1. Tb5S7 (C2/m, #12): DFT (r2SCAN) unscreened plasma energy of free electrons 2.19 eV, least unscreened plasma energy over polarisations 0.97 eV, lowest plasmon 1.25 eV, width of clear window above plasmon 0.23 eV, sunlight absorbed by an opaque piece 77 %, daylight through a 10 nm film 88 %